Computed values

Task: estimate the DFT (r2SCAN) result for Rb₆Tl₃AsP₂ (space group C2).
Answer: average bond length from As to its 2 closest atoms 2.805 angstrom and average bond length from P to its 2 closest atoms 2.696 angstrom